DFT results

Within PET-OMat-S (machine-learned potential), tetragonal Nb₃Pt₂ in I4/mmm, no. 139 is found to have a formation energy per atom of -0.50 eV atom⁻¹. cubic ordered NaCl₀.₇₅Br₀.₂₅ in Pm3̄m, no. 221 was studied in DFT (PBEsol), where its mean high-frequency relative permittivity equals 2.655, its n_avg (long-wavelength limit, mean over directions) equals 1.629 and its birefringence (ne − no) equals 0.000. Within hybrid DFT (HSE06), rhombohedral Pb₄SnS₄Se in R3̄m, no. 166 is found to have a theoretical Eg^dir of 0.579 eV. ZrNiCu4 in F-43m was studied in DFT (r2SCAN), where its intrinsic resistivity at 300 K equals 25.0 μΩ·cm. orthorhombic LiAgInCl₃ in Imm2, no. 44 was studied in DFT-LDA (remark: doubtful: it includes the strain energy of another functional's geometry), where its formation energy referenced to the Immm phases of Li₂InCl₃ and Ag₂InCl₃ equals 5.109 meV/atom. anatase TiO2 in I41/amd (-0.8% biaxial strain in the (001) plane) was studied in DFT-LDA, where its E_strain equals 1.284 meV/atom and its average of the two in-plane principal stresses (tension taken as positive) equals -2.314 GPa. wurtzite CdO in P6₃mc, no. 186 ((101̄0) in-plane biaxial strain of +3%) was studied in vdW-DF3-opt2, where its E_strain equals 6.730 meV/atom and its average of the two in-plane principal stresses (tension taken as positive) equals 2.317 GPa. Within PET-MAD-S 1.6 (machine-learned potential), Cd2Zn3S2Te3 in R3m is found to have a V/N of 27.2 Å³/atom. Within r2SCAN50+SOC, rhombohedral ordered Zn₀.₂₅Hg₀.₇₅S₀.₇₅Se₀.₂₅ in R3m, no. 160 is found to have a theoretical bandgap of 2.51 eV. Sc6Sn2N in Fm-3m was studied in MGGAC, where its density of states N(E) averaged over approximately EF ± 0.2 eV equals 1.088 states/eV per atom. wurtzite MgTe in P6₃mc, no. 186 ((0001) in-plane biaxial strain of -0.75%) was studied in rMGGAC, where its theoretical Eg^dir equals 4.129 eV. When unstrained MgTe (β, wurtzite, P63mc) is measured, the band gap is 3.49 eV (direct). hexagonal ordered InTe₀.₅Se₀.₅ in P6̄m2, no. 187 was studied in PET-OMAD-S+D3(BJ) (machine-learned potential), where its elastic stiffness constant C44 equals 14.24 GPa and its polycrystalline Poisson's ratio ν (Hill average) equals 0.278.